| Compound | Space group | Case | Functional | Electrical resistivity at 300 K [μΩ cm] |
|---|---|---|---|---|
| CaYTiPt2 | I-4m2 | on the lattice of CaScTiPt2 | DFT (PBEsol) | 61.7 |